| Formula | Case | Functional | Result |
|---|---|---|---|
| fifth intermediate in the aqueous cleavage of the Si-N bond of Si(NHSiH3)(NH2)2-NH2 (a cluster model of silicon nitride) by H3PO4 | 3 further explicit waters, etchant at 1 mol/L, associative path; at this point: adduct | ωB97M-V/SMD//B3LYP-D4 | Si–N(leaving group) Wiberg bond index 0.45; IAO atomic charge at the Si centre 1.73 e; IAO atomic charge on the departing N atom -0.75 e |
| transition state 1 of F⁻-driven Si-N bond cleavage in Si(NH₂)₃-NH₂ (cluster model of Si3N4) in water | 4 further explicit waters, etchant at 1 mol/L, associative path; at this point: Si-F forms | ωB97M-V/SMD//B3LYP-D4 | Si–N(leaving group) Wiberg bond index 0.79; IAO atomic charge at the Si centre 1.72 e; IAO atomic charge on the departing N atom -1.05 e; forming-bond Si–F Wiberg index 0.19 |
| second activated complex in the rupture of the Si–N bond of Si(OH)₂F–NHSiH₃ (a cluster mimicking silicon nitride) by H₂F₃⁻ in aqueous medium | 3 further explicit waters, etchant at 1 mol/L, associative path; at this point: Si-N breaks | ωB97M-V/SMD//B3LYP-D4 | Si–N(leaving group) Wiberg bond index 0.14; IAO atomic charge at the Si centre 2.00 e; IAO atomic charge on the departing N atom -0.99 e |
| third transition state in the aqueous cleavage of the Si-N bond of Si(NHSiH3)2(NH2)-NHSiH3 (a cluster model of silicon nitride) by HO2⁻ (keeping its O-O bond) | 3 further explicit waters, etchant at 1 mol/L, associative path; at this point: Si-N breaks | ωB97M-V/SMD//B3LYP-D4 | Si–N(leaving group) Wiberg bond index 0.23; IAO atomic charge at the Si centre 1.71 e; IAO atomic charge on the departing N atom -0.99 e |